Relaxed structures from a DFT study of these cases:
- a 2-atom Zn cluster on Rh(111)
- a single Zn adatom on Rh(111)
- a 3-atom Zn cluster on Rh(111)
- a 4-atom Zn cluster on Rh(111)
- a 5-atom Zn cluster on Rh(111)
- a 6-atom Zn cluster on Rh(111)

They can include metastable forms and reference structures, such as a clean host or a free molecule. Learned potentials proposed many of the starting structures, and made any amorphous part.

A slab (Rh64Zn3), relaxed in PBEsol with the first 32 atoms held:
67
Lattice="10.692 0 0 5.346 9.2596 0 0 0 25.047" pbc="T T F"
Rh 1.336 0.772 1.996
Rh 4.01 0.772 1.996
Rh 6.682 0.772 1.996
Rh 9.356 0.772 1.996
Rh 2.673 3.087 1.996
Rh 5.346 3.087 1.996
Rh 8.019 3.087 1.996
Rh 10.692 3.087 1.996
Rh 4.01 5.401 1.996
Rh 6.682 5.401 1.996
Rh 9.356 5.401 1.996
Rh 12.028 5.401 1.996
Rh 5.346 7.716 1.996
Rh 8.019 7.716 1.996
Rh 10.692 7.716 1.996
Rh 13.365 7.716 1.996
Rh 2.673 1.543 4.178
Rh 5.346 1.543 4.178
Rh 8.019 1.543 4.178
Rh 10.692 1.543 4.178
Rh 4.01 3.858 4.178
Rh 6.682 3.858 4.178
Rh 9.356 3.858 4.178
Rh 12.028 3.858 4.178
Rh 5.346 6.173 4.178
Rh 8.019 6.173 4.178
Rh 10.692 6.173 4.178
Rh 13.365 6.173 4.178
Rh 6.682 8.488 4.178
Rh 9.356 8.488 4.178
Rh 12.028 8.488 4.178
Rh 14.702 8.488 4.178
Rh 2.675 0.004 6.324
Rh 5.345 0.004 6.322
Rh 8.016 0.002 6.326
Rh 1.342 2.313 6.324
Rh 4.014 2.321 6.343
Rh 6.675 2.319 6.331
Rh 9.352 2.317 6.326
Rh 2.684 4.624 6.326
Rh 5.343 4.623 6.343
Rh 8.015 4.628 6.322
Rh 10.694 4.629 6.322
Rh 4.013 6.941 6.324
Rh 6.68 6.941 6.324
Rh 9.355 6.945 6.321
Rh 12.03 6.943 6.322
Rh 5.351 9.257 6.33
Rh 4.012 0.714 8.487
Rh 1.33 0.768 8.48
Rh 6.693 0.762 8.476
Rh 9.355 0.772 8.472
Rh 2.622 3.105 8.491
Rh 5.372 3.072 8.521
Rh 8.033 3.083 8.476
Rh 10.685 3.085 8.471
Rh 3.968 5.437 8.491
Rh 6.734 5.429 8.486
Rh 9.365 5.401 8.469
Rh 12.02 5.407 8.475
Rh 5.346 7.725 8.48
Rh 8.02 7.716 8.472
Rh 10.697 7.709 8.469
Rh 13.363 7.724 8.471
Zn 3.916 2.183 10.461
Zn 5.414 4.778 10.461
Zn 4.459 3.6 12.428

A slab (Rh64Zn3), relaxed in PBEsol with the first 32 atoms held:
67
Lattice="10.692 0 0 5.346 9.2596 0 0 0 25.047" pbc="T T F"
Rh 1.336 0.772 1.996
Rh 4.01 0.772 1.996
Rh 6.682 0.772 1.996
Rh 9.356 0.772 1.996
Rh 2.673 3.087 1.996
Rh 5.346 3.087 1.996
Rh 8.019 3.087 1.996
Rh 10.692 3.087 1.996
Rh 4.01 5.401 1.996
Rh 6.682 5.401 1.996
Rh 9.356 5.401 1.996
Rh 12.028 5.401 1.996
Rh 5.346 7.716 1.996
Rh 8.019 7.716 1.996
Rh 10.692 7.716 1.996
Rh 13.365 7.716 1.996
Rh 2.673 1.543 4.178
Rh 5.346 1.543 4.178
Rh 8.019 1.543 4.178
Rh 10.692 1.543 4.178
Rh 4.01 3.858 4.178
Rh 6.682 3.858 4.178
Rh 9.356 3.858 4.178
Rh 12.028 3.858 4.178
Rh 5.346 6.173 4.178
Rh 8.019 6.173 4.178
Rh 10.692 6.173 4.178
Rh 13.365 6.173 4.178
Rh 6.682 8.488 4.178
Rh 9.356 8.488 4.178
Rh 12.028 8.488 4.178
Rh 14.702 8.488 4.178
Rh 2.674 0.008 6.33
Rh 5.347 0 6.321
Rh 8.018 -0.001 6.321
Rh 10.691 0.008 6.331
Rh 1.337 2.315 6.34
Rh 4.003 2.31 6.331
Rh 6.683 2.315 6.324
Rh 9.362 2.31 6.331
Rh 5.341 4.627 6.325
Rh 8.024 4.627 6.325
Rh 10.699 4.626 6.33
Rh 13.358 4.626 6.33
Rh 4.01 6.945 6.323
Rh 9.355 6.945 6.323
Rh 12.028 6.946 6.321
Rh 6.683 6.95 6.326
Rh 1.337 0.708 8.502
Rh 4.04 0.754 8.505
Rh 6.683 0.772 8.469
Rh 9.325 0.754 8.505
Rh 2.727 3.118 8.502
Rh 5.364 3.09 8.477
Rh 8.001 3.09 8.477
Rh 10.638 3.118 8.503
Rh 4.021 5.416 8.477
Rh 6.683 5.401 8.47
Rh 9.344 5.416 8.477
Rh 12.029 5.437 8.504
Rh 5.34 7.699 8.477
Rh 8.025 7.699 8.477
Rh 10.692 7.716 8.469
Rh 13.365 7.716 8.469
Zn 2.674 1.541 10.474
Zn 10.692 1.541 10.475
Zn 12.029 3.867 10.473

A slab (Rh64Zn3, net moment 1.7 μB), relaxed in r2SCAN+rVV10 with the first 32 atoms held:
67
Lattice="10.7147 0 0 5.3573 9.2792 0 0 0 25.1" pbc="T T F"
Rh 1.339 0.774 2
Rh 4.019 0.774 2
Rh 6.696 0.774 2
Rh 9.376 0.774 2
Rh 2.679 3.093 2
Rh 5.357 3.093 2
Rh 8.036 3.093 2
Rh 10.715 3.093 2
Rh 4.019 5.412 2
Rh 6.696 5.412 2
Rh 9.376 5.412 2
Rh 12.054 5.412 2
Rh 5.357 7.732 2
Rh 8.036 7.732 2
Rh 10.715 7.732 2
Rh 13.393 7.732 2
Rh 2.679 1.546 4.187
Rh 5.357 1.546 4.187
Rh 8.036 1.546 4.187
Rh 10.715 1.546 4.187
Rh 4.019 3.866 4.187
Rh 6.696 3.866 4.187
Rh 9.376 3.866 4.187
Rh 12.054 3.866 4.187
Rh 5.357 6.186 4.187
Rh 8.036 6.186 4.187
Rh 10.715 6.186 4.187
Rh 13.393 6.186 4.187
Rh 6.696 8.506 4.187
Rh 9.376 8.506 4.187
Rh 12.054 8.506 4.187
Rh 14.733 8.506 4.187
Rh 2.68 0.008 6.345
Rh 10.713 0.008 6.345
Rh 4.011 2.314 6.345
Rh 6.697 2.321 6.344
Rh 9.382 2.314 6.345
Rh 5.353 4.637 6.345
Rh 8.04 4.637 6.345
Rh 10.723 4.637 6.345
Rh 13.385 4.636 6.345
Rh 4.019 6.959 6.344
Rh 6.697 6.964 6.345
Rh 9.375 6.959 6.344
Rh 12.054 6.961 6.337
Rh 10.717 9.278 6.337
Rh 13.391 9.278 6.337
Rh 1.339 2.32 6.353
Rh 1.339 0.711 8.523
Rh 4.048 0.756 8.53
Rh 6.697 0.774 8.498
Rh 9.345 0.756 8.53
Rh 2.732 3.123 8.524
Rh 5.372 3.094 8.506
Rh 8.021 3.094 8.506
Rh 10.662 3.123 8.524
Rh 4.027 5.425 8.506
Rh 6.697 5.413 8.5
Rh 9.367 5.425 8.506
Rh 12.054 5.447 8.53
Rh 5.351 7.719 8.506
Rh 8.042 7.719 8.506
Rh 10.714 7.732 8.498
Rh 13.394 7.732 8.498
Zn 2.68 1.544 10.49
Zn 10.713 1.544 10.49
Zn 12.054 3.871 10.49

A slab (Rh64Zn3), relaxed in RPBE with the first 32 atoms held:
67
Lattice="10.9002 0 0 5.4501 9.4399 0 0 0 25.5347" pbc="T T F"
Rh 1.362 0.787 2.035
Rh 4.088 0.787 2.035
Rh 6.812 0.787 2.035
Rh 9.538 0.787 2.035
Rh 2.725 3.147 2.035
Rh 5.45 3.147 2.035
Rh 8.175 3.147 2.035
Rh 10.9 3.147 2.035
Rh 4.088 5.506 2.035
Rh 6.812 5.506 2.035
Rh 9.538 5.506 2.035
Rh 12.262 5.506 2.035
Rh 5.45 7.866 2.035
Rh 8.175 7.866 2.035
Rh 10.9 7.866 2.035
Rh 13.625 7.866 2.035
Rh 2.725 1.573 4.259
Rh 5.45 1.573 4.259
Rh 8.175 1.573 4.259
Rh 10.9 1.573 4.259
Rh 4.088 3.933 4.259
Rh 6.812 3.933 4.259
Rh 9.538 3.933 4.259
Rh 12.262 3.933 4.259
Rh 5.45 6.293 4.259
Rh 8.175 6.293 4.259
Rh 10.9 6.293 4.259
Rh 13.625 6.293 4.259
Rh 6.812 8.653 4.259
Rh 9.538 8.653 4.259
Rh 12.262 8.653 4.259
Rh 14.988 8.653 4.259
Rh 2.724 0.011 6.45
Rh 5.45 0 6.438
Rh 8.176 0 6.438
Rh 10.902 0.011 6.45
Rh 4.077 2.356 6.45
Rh 6.813 2.36 6.441
Rh 9.548 2.356 6.449
Rh 5.444 4.717 6.442
Rh 8.181 4.716 6.442
Rh 13.617 4.713 6.45
Rh 4.088 7.08 6.441
Rh 6.813 7.086 6.442
Rh 9.538 7.08 6.441
Rh 12.263 7.079 6.438
Rh 1.363 2.36 6.459
Rh 10.909 4.713 6.45
Rh 6.813 0.787 8.628
Rh 5.468 3.151 8.635
Rh 8.157 3.151 8.635
Rh 4.1 5.52 8.635
Rh 6.813 5.507 8.63
Rh 9.525 5.52 8.635
Rh 5.445 7.849 8.635
Rh 8.181 7.849 8.635
Rh 10.899 7.866 8.627
Rh 13.626 7.866 8.627
Rh 1.362 0.726 8.678
Rh 4.12 0.768 8.663
Rh 9.505 0.768 8.663
Rh 2.778 3.177 8.678
Rh 10.847 3.177 8.678
Rh 12.263 5.544 8.664
Zn 2.769 1.548 10.701
Zn 10.856 1.549 10.701
Zn 12.263 3.983 10.701

A slab (Rh64Zn3, net moment 1.5 μB), relaxed in r2SCAN+rVV10 with the first 32 atoms held:
67
Lattice="10.7147 0 0 5.3573 9.2792 0 0 0 25.1" pbc="T T F"
Rh 1.339 0.774 2
Rh 4.019 0.774 2
Rh 6.696 0.774 2
Rh 9.376 0.774 2
Rh 2.679 3.093 2
Rh 5.357 3.093 2
Rh 8.036 3.093 2
Rh 10.715 3.093 2
Rh 4.019 5.412 2
Rh 6.696 5.412 2
Rh 9.376 5.412 2
Rh 12.054 5.412 2
Rh 5.357 7.732 2
Rh 8.036 7.732 2
Rh 10.715 7.732 2
Rh 13.393 7.732 2
Rh 2.679 1.546 4.187
Rh 5.357 1.546 4.187
Rh 8.036 1.546 4.187
Rh 10.715 1.546 4.187
Rh 4.019 3.866 4.187
Rh 6.696 3.866 4.187
Rh 9.376 3.866 4.187
Rh 12.054 3.866 4.187
Rh 5.357 6.186 4.187
Rh 8.036 6.186 4.187
Rh 10.715 6.186 4.187
Rh 13.393 6.186 4.187
Rh 6.696 8.506 4.187
Rh 9.376 8.506 4.187
Rh 12.054 8.506 4.187
Rh 14.733 8.506 4.187
Rh 2.68 0.003 6.34
Rh 5.358 0.004 6.338
Rh 8.032 0.002 6.347
Rh 1.343 2.317 6.34
Rh 6.69 2.323 6.348
Rh 9.371 2.322 6.347
Rh 2.689 4.633 6.342
Rh 8.033 4.637 6.338
Rh 10.716 4.639 6.342
Rh 4.022 6.957 6.34
Rh 6.695 6.957 6.34
Rh 9.375 6.959 6.339
Rh 12.055 6.958 6.341
Rh 4.022 2.325 6.356
Rh 5.355 4.633 6.357
Rh 5.362 9.277 6.351
Rh 4.019 0.716 8.508
Rh 1.334 0.771 8.508
Rh 6.701 0.766 8.505
Rh 9.373 0.774 8.503
Rh 2.629 3.111 8.513
Rh 5.377 3.081 8.546
Rh 8.044 3.092 8.505
Rh 10.71 3.091 8.5
Rh 3.977 5.446 8.513
Rh 6.747 5.439 8.508
Rh 9.382 5.412 8.498
Rh 12.048 5.416 8.504
Rh 5.356 7.737 8.508
Rh 8.036 7.732 8.5
Rh 10.718 7.727 8.498
Rh 13.392 7.737 8.5
Zn 3.926 2.18 10.479
Zn 5.432 4.789 10.479
Zn 4.381 3.657 12.42

A slab (Rh64Zn3), relaxed in RPBE with the first 32 atoms held:
67
Lattice="10.9002 0 0 5.4501 9.4399 0 0 0 25.5347" pbc="T T F"
Rh 1.362 0.787 2.035
Rh 4.088 0.787 2.035
Rh 6.812 0.787 2.035
Rh 9.538 0.787 2.035
Rh 2.725 3.147 2.035
Rh 5.45 3.147 2.035
Rh 8.175 3.147 2.035
Rh 10.9 3.147 2.035
Rh 4.088 5.506 2.035
Rh 6.812 5.506 2.035
Rh 9.538 5.506 2.035
Rh 12.262 5.506 2.035
Rh 5.45 7.866 2.035
Rh 8.175 7.866 2.035
Rh 10.9 7.866 2.035
Rh 13.625 7.866 2.035
Rh 2.725 1.573 4.259
Rh 5.45 1.573 4.259
Rh 8.175 1.573 4.259
Rh 10.9 1.573 4.259
Rh 4.088 3.933 4.259
Rh 6.812 3.933 4.259
Rh 9.538 3.933 4.259
Rh 12.262 3.933 4.259
Rh 5.45 6.293 4.259
Rh 8.175 6.293 4.259
Rh 10.9 6.293 4.259
Rh 13.625 6.293 4.259
Rh 6.812 8.653 4.259
Rh 9.538 8.653 4.259
Rh 12.262 8.653 4.259
Rh 14.988 8.653 4.259
Rh 2.728 0.004 6.442
Rh 5.448 0.005 6.44
Rh 8.171 0.002 6.443
Rh 1.369 2.359 6.441
Rh 9.533 2.362 6.444
Rh 2.738 4.713 6.446
Rh 8.169 4.719 6.44
Rh 10.902 4.719 6.439
Rh 4.091 7.075 6.441
Rh 6.81 7.075 6.442
Rh 9.537 7.08 6.438
Rh 12.264 7.079 6.439
Rh 5.455 9.437 6.447
Rh 4.093 2.366 6.463
Rh 6.802 2.366 6.451
Rh 5.447 4.712 6.463
Rh 1.354 0.783 8.639
Rh 6.823 0.775 8.634
Rh 9.537 0.787 8.631
Rh 8.19 3.143 8.634
Rh 10.894 3.145 8.63
Rh 9.546 5.507 8.629
Rh 12.253 5.512 8.634
Rh 5.449 7.876 8.639
Rh 8.177 7.866 8.631
Rh 10.904 7.859 8.629
Rh 13.623 7.873 8.63
Rh 4.089 0.73 8.653
Rh 5.475 3.132 8.697
Rh 2.673 3.164 8.654
Rh 4.046 5.543 8.654
Rh 6.862 5.534 8.653
Zn 3.996 2.225 10.69
Zn 5.521 4.867 10.69
Zn 4.357 3.779 12.794

A slab (Rh64Zn4), relaxed in PBEsol with the first 32 atoms held:
68
Lattice="10.692 0 0 5.346 9.2596 0 0 0 25.047" pbc="T T F"
Rh 1.336 0.772 1.996
Rh 4.01 0.772 1.996
Rh 6.682 0.772 1.996
Rh 9.356 0.772 1.996
Rh 2.673 3.087 1.996
Rh 5.346 3.087 1.996
Rh 8.019 3.087 1.996
Rh 10.692 3.087 1.996
Rh 4.01 5.401 1.996
Rh 6.682 5.401 1.996
Rh 9.356 5.401 1.996
Rh 12.028 5.401 1.996
Rh 5.346 7.716 1.996
Rh 8.019 7.716 1.996
Rh 10.692 7.716 1.996
Rh 13.365 7.716 1.996
Rh 2.673 1.543 4.178
Rh 5.346 1.543 4.178
Rh 8.019 1.543 4.178
Rh 10.692 1.543 4.178
Rh 4.01 3.858 4.178
Rh 6.682 3.858 4.178
Rh 9.356 3.858 4.178
Rh 12.028 3.858 4.178
Rh 5.346 6.173 4.178
Rh 8.019 6.173 4.178
Rh 10.692 6.173 4.178
Rh 13.365 6.173 4.178
Rh 6.682 8.488 4.178
Rh 9.356 8.488 4.178
Rh 12.028 8.488 4.178
Rh 14.702 8.488 4.178
Rh 8.023 -0.001 6.342
Rh 4.015 2.308 6.328
Rh 6.691 2.312 6.331
Rh 9.349 2.314 6.326
Rh 12.023 2.311 6.321
Rh 5.349 4.633 6.326
Rh 8.018 4.633 6.322
Rh 10.692 4.631 6.326
Rh 13.364 4.634 6.324
Rh 6.687 6.95 6.332
Rh 9.354 6.947 6.321
Rh 12.024 6.952 6.327
Rh 14.706 6.956 6.328
Rh 8.016 9.257 6.335
Rh 10.696 9.256 6.334
Rh 16.035 9.258 6.333
Rh 1.361 0.814 8.495
Rh 4.001 0.777 8.489
Rh 6.634 0.802 8.502
Rh 9.395 0.802 8.496
Rh 2.675 3.092 8.467
Rh 5.338 3.099 8.476
Rh 8.022 3.117 8.508
Rh 10.701 3.101 8.474
Rh 4.007 5.373 8.474
Rh 6.687 5.389 8.477
Rh 9.36 5.397 8.472
Rh 12.024 5.388 8.475
Rh 5.334 7.674 8.513
Rh 8.048 7.702 8.503
Rh 10.674 7.701 8.507
Rh 13.368 7.658 8.504
Zn 8.025 1.535 10.482
Zn 6.664 8.463 10.457
Zn 12.05 8.483 10.48
Zn 14.703 8.468 10.522

A slab (Rh64Zn4), relaxed in PBEsol with the first 32 atoms held:
68
Lattice="10.692 0 0 5.346 9.2596 0 0 0 25.047" pbc="T T F"
Rh 1.336 0.772 1.996
Rh 4.01 0.772 1.996
Rh 6.682 0.772 1.996
Rh 9.356 0.772 1.996
Rh 2.673 3.087 1.996
Rh 5.346 3.087 1.996
Rh 8.019 3.087 1.996
Rh 10.692 3.087 1.996
Rh 4.01 5.401 1.996
Rh 6.682 5.401 1.996
Rh 9.356 5.401 1.996
Rh 12.028 5.401 1.996
Rh 5.346 7.716 1.996
Rh 8.019 7.716 1.996
Rh 10.692 7.716 1.996
Rh 13.365 7.716 1.996
Rh 2.673 1.543 4.178
Rh 5.346 1.543 4.178
Rh 8.019 1.543 4.178
Rh 10.692 1.543 4.178
Rh 4.01 3.858 4.178
Rh 6.682 3.858 4.178
Rh 9.356 3.858 4.178
Rh 12.028 3.858 4.178
Rh 5.346 6.173 4.178
Rh 8.019 6.173 4.178
Rh 10.692 6.173 4.178
Rh 13.365 6.173 4.178
Rh 6.682 8.488 4.178
Rh 9.356 8.488 4.178
Rh 12.028 8.488 4.178
Rh 14.702 8.488 4.178
Rh 0.002 -0.001 6.343
Rh 2.668 0 6.329
Rh 8.028 0.001 6.318
Rh 1.338 2.317 6.328
Rh 4.007 2.32 6.329
Rh 6.68 2.313 6.327
Rh 9.366 2.313 6.324
Rh 5.347 4.631 6.315
Rh 8.022 4.634 6.326
Rh 10.695 4.625 6.321
Rh 13.365 4.637 6.342
Rh 9.36 6.947 6.329
Rh 12.036 6.941 6.339
Rh 14.696 6.946 6.345
Rh 6.679 6.951 6.331
Rh 10.695 9.257 6.33
Rh 1.376 0.795 8.503
Rh 4.013 0.774 8.476
Rh 6.675 0.788 8.474
Rh 9.314 0.813 8.489
Rh 2.678 3.049 8.518
Rh 5.357 3.08 8.472
Rh 8.017 3.092 8.471
Rh 10.681 3.085 8.482
Rh 4.057 5.376 8.5
Rh 6.703 5.385 8.468
Rh 9.342 5.398 8.473
Rh 11.983 5.378 8.493
Rh 5.383 7.686 8.519
Rh 8.032 7.715 8.475
Rh 10.654 7.741 8.515
Rh 13.359 7.766 8.491
Zn 5.358 9.248 10.443
Zn 2.683 4.642 10.474
Zn 4.029 6.939 10.515
Zn 12.027 6.948 10.473

A slab (Rh64Zn4), relaxed in PBEsol with the first 32 atoms held:
68
Lattice="10.692 0 0 5.346 9.2596 0 0 0 25.047" pbc="T T F"
Rh 1.336 0.772 1.996
Rh 4.01 0.772 1.996
Rh 6.682 0.772 1.996
Rh 9.356 0.772 1.996
Rh 2.673 3.087 1.996
Rh 5.346 3.087 1.996
Rh 8.019 3.087 1.996
Rh 10.692 3.087 1.996
Rh 4.01 5.401 1.996
Rh 6.682 5.401 1.996
Rh 9.356 5.401 1.996
Rh 12.028 5.401 1.996
Rh 5.346 7.716 1.996
Rh 8.019 7.716 1.996
Rh 10.692 7.716 1.996
Rh 13.365 7.716 1.996
Rh 2.673 1.543 4.178
Rh 5.346 1.543 4.178
Rh 8.019 1.543 4.178
Rh 10.692 1.543 4.178
Rh 4.01 3.858 4.178
Rh 6.682 3.858 4.178
Rh 9.356 3.858 4.178
Rh 12.028 3.858 4.178
Rh 5.346 6.173 4.178
Rh 8.019 6.173 4.178
Rh 10.692 6.173 4.178
Rh 13.365 6.173 4.178
Rh 6.682 8.488 4.178
Rh 9.356 8.488 4.178
Rh 12.028 8.488 4.178
Rh 14.702 8.488 4.178
Rh 2.675 0.004 6.323
Rh 5.345 0.004 6.323
Rh 1.343 2.318 6.328
Rh 4.01 2.325 6.346
Rh 6.678 2.318 6.328
Rh 9.356 2.32 6.326
Rh 2.682 4.625 6.345
Rh 5.338 4.625 6.345
Rh 8.016 4.629 6.322
Rh 10.697 4.63 6.323
Rh 4.01 6.939 6.328
Rh 6.681 6.941 6.323
Rh 9.356 6.945 6.319
Rh 12.032 6.942 6.323
Rh 5.351 9.258 6.326
Rh 13.361 9.257 6.326
Rh 4.01 0.713 8.489
Rh 1.326 0.762 8.474
Rh 6.695 0.762 8.475
Rh 9.356 0.772 8.469
Rh 2.629 3.061 8.518
Rh 5.393 3.061 8.517
Rh 8.035 3.082 8.474
Rh 10.678 3.082 8.474
Rh 6.735 5.431 8.49
Rh 9.357 5.402 8.468
Rh 11.978 5.431 8.49
Rh 4.011 5.455 8.515
Rh 5.35 7.733 8.474
Rh 8.02 7.717 8.468
Rh 10.693 7.717 8.469
Rh 13.363 7.733 8.474
Zn 4.013 2.17 10.484
Zn 5.464 4.707 10.483
Zn 13.252 4.707 10.483
Zn 4.012 3.849 12.331

A slab (Rh64Zn4), relaxed in PBEsol with the first 32 atoms held:
68
Lattice="10.692 0 0 5.346 9.2596 0 0 0 25.047" pbc="T T F"
Rh 1.336 0.772 1.996
Rh 4.01 0.772 1.996
Rh 6.682 0.772 1.996
Rh 9.356 0.772 1.996
Rh 2.673 3.087 1.996
Rh 5.346 3.087 1.996
Rh 8.019 3.087 1.996
Rh 10.692 3.087 1.996
Rh 4.01 5.401 1.996
Rh 6.682 5.401 1.996
Rh 9.356 5.401 1.996
Rh 12.028 5.401 1.996
Rh 5.346 7.716 1.996
Rh 8.019 7.716 1.996
Rh 10.692 7.716 1.996
Rh 13.365 7.716 1.996
Rh 2.673 1.543 4.178
Rh 5.346 1.543 4.178
Rh 8.019 1.543 4.178
Rh 10.692 1.543 4.178
Rh 4.01 3.858 4.178
Rh 6.682 3.858 4.178
Rh 9.356 3.858 4.178
Rh 12.028 3.858 4.178
Rh 5.346 6.173 4.178
Rh 8.019 6.173 4.178
Rh 10.692 6.173 4.178
Rh 13.365 6.173 4.178
Rh 6.682 8.488 4.178
Rh 9.356 8.488 4.178
Rh 12.028 8.488 4.178
Rh 14.702 8.488 4.178
Rh 0.005 0.006 6.33
Rh 2.67 0.006 6.329
Rh 5.344 0.002 6.317
Rh 8.022 0.002 6.318
Rh 4.004 2.316 6.33
Rh 6.683 2.316 6.323
Rh 9.364 2.316 6.33
Rh 2.671 4.624 6.33
Rh 5.342 4.628 6.325
Rh 8.025 4.627 6.324
Rh 10.696 4.624 6.329
Rh 4.011 6.944 6.323
Rh 9.355 6.944 6.323
Rh 12.029 6.942 6.317
Rh 6.683 6.951 6.325
Rh 1.337 2.315 6.355
Rh 1.339 0.731 8.529
Rh 4.054 0.747 8.478
Rh 9.316 0.749 8.479
Rh 6.685 0.771 8.465
Rh 2.71 3.108 8.528
Rh 5.361 3.092 8.477
Rh 8.008 3.092 8.477
Rh 10.658 3.109 8.53
Rh 4.022 5.412 8.477
Rh 6.684 5.402 8.468
Rh 9.346 5.412 8.477
Rh 12.029 5.452 8.479
Rh 5.345 7.703 8.477
Rh 8.024 7.702 8.477
Rh 10.694 7.718 8.465
Rh 13.366 7.718 8.465
Zn 2.817 1.464 10.496
Zn 10.563 1.468 10.497
Zn 12.032 4.02 10.496
Zn 1.349 2.32 12.317

A slab (Rh64Zn4, net moment 2.1 μB), relaxed in r2SCAN+rVV10 with the first 32 atoms held:
68
Lattice="10.7147 0 0 5.3573 9.2792 0 0 0 25.1" pbc="T T F"
Rh 1.339 0.774 2
Rh 4.019 0.774 2
Rh 6.696 0.774 2
Rh 9.376 0.774 2
Rh 2.679 3.093 2
Rh 5.357 3.093 2
Rh 8.036 3.093 2
Rh 10.715 3.093 2
Rh 4.019 5.412 2
Rh 6.696 5.412 2
Rh 9.376 5.412 2
Rh 12.054 5.412 2
Rh 5.357 7.732 2
Rh 8.036 7.732 2
Rh 10.715 7.732 2
Rh 13.393 7.732 2
Rh 2.679 1.546 4.187
Rh 5.357 1.546 4.187
Rh 8.036 1.546 4.187
Rh 10.715 1.546 4.187
Rh 4.019 3.866 4.187
Rh 6.696 3.866 4.187
Rh 9.376 3.866 4.187
Rh 12.054 3.866 4.187
Rh 5.357 6.186 4.187
Rh 8.036 6.186 4.187
Rh 10.715 6.186 4.187
Rh 13.393 6.186 4.187
Rh 6.696 8.506 4.187
Rh 9.376 8.506 4.187
Rh 12.054 8.506 4.187
Rh 14.733 8.506 4.187
Rh 4.023 2.313 6.348
Rh 6.705 2.318 6.346
Rh 9.368 2.32 6.341
Rh 12.049 2.317 6.338
Rh 5.359 4.642 6.347
Rh 8.034 4.644 6.339
Rh 10.715 4.641 6.346
Rh 13.392 4.643 6.344
Rh 6.702 6.964 6.348
Rh 9.373 6.96 6.335
Rh 12.047 6.966 6.342
Rh 14.737 6.97 6.343
Rh 10.718 9.275 6.349
Rh 16.068 9.278 6.345
Rh 8.04 -0.001 6.354
Rh 8.032 9.277 6.351
Rh 1.362 0.812 8.52
Rh 4.009 0.774 8.517
Rh 6.649 0.802 8.524
Rh 9.414 0.801 8.518
Rh 2.679 3.096 8.498
Rh 5.352 3.103 8.506
Rh 8.038 3.123 8.535
Rh 10.721 3.104 8.502
Rh 4.016 5.387 8.503
Rh 6.702 5.402 8.505
Rh 9.379 5.409 8.5
Rh 12.05 5.402 8.506
Rh 5.346 7.691 8.535
Rh 8.066 7.718 8.53
Rh 10.695 7.717 8.533
Rh 13.396 7.676 8.525
Zn 8.042 1.533 10.499
Zn 6.673 8.474 10.476
Zn 12.079 8.502 10.497
Zn 14.734 8.483 10.539

A slab (Rh64Zn4), relaxed in RPBE with the first 32 atoms held:
68
Lattice="10.9002 0 0 5.4501 9.4399 0 0 0 25.5347" pbc="T T F"
Rh 1.362 0.787 2.035
Rh 4.088 0.787 2.035
Rh 6.812 0.787 2.035
Rh 9.538 0.787 2.035
Rh 2.725 3.147 2.035
Rh 5.45 3.147 2.035
Rh 8.175 3.147 2.035
Rh 10.9 3.147 2.035
Rh 4.088 5.506 2.035
Rh 6.812 5.506 2.035
Rh 9.538 5.506 2.035
Rh 12.262 5.506 2.035
Rh 5.45 7.866 2.035
Rh 8.175 7.866 2.035
Rh 10.9 7.866 2.035
Rh 13.625 7.866 2.035
Rh 2.725 1.573 4.259
Rh 5.45 1.573 4.259
Rh 8.175 1.573 4.259
Rh 10.9 1.573 4.259
Rh 4.088 3.933 4.259
Rh 6.812 3.933 4.259
Rh 9.538 3.933 4.259
Rh 12.262 3.933 4.259
Rh 5.45 6.293 4.259
Rh 8.175 6.293 4.259
Rh 10.9 6.293 4.259
Rh 13.625 6.293 4.259
Rh 6.812 8.653 4.259
Rh 9.538 8.653 4.259
Rh 12.262 8.653 4.259
Rh 14.988 8.653 4.259
Rh 4.092 2.352 6.444
Rh 6.821 2.354 6.449
Rh 9.531 2.355 6.445
Rh 12.257 2.352 6.44
Rh 5.452 4.724 6.443
Rh 8.174 4.722 6.439
Rh 10.9 4.721 6.443
Rh 13.624 4.724 6.441
Rh 9.536 7.083 6.438
Rh 12.259 7.088 6.446
Rh 10.893 0 6.454
Rh 6.814 7.086 6.451
Rh 14.992 7.095 6.451
Rh 8.171 9.437 6.451
Rh 10.906 9.436 6.452
Rh 13.63 9.438 6.46
Rh 4.078 0.793 8.645
Rh 2.726 3.151 8.626
Rh 5.441 3.159 8.634
Rh 10.91 3.158 8.631
Rh 4.085 5.478 8.632
Rh 6.816 5.492 8.633
Rh 9.542 5.501 8.629
Rh 12.259 5.491 8.633
Rh 1.387 0.823 8.661
Rh 6.764 0.816 8.674
Rh 9.572 0.816 8.67
Rh 8.177 3.181 8.666
Rh 5.444 7.827 8.685
Rh 10.879 7.848 8.665
Rh 13.625 7.81 8.677
Rh 8.205 7.85 8.661
Zn 8.172 1.615 10.707
Zn 6.836 8.597 10.692
Zn 12.24 8.626 10.706
Zn 14.992 8.607 10.749
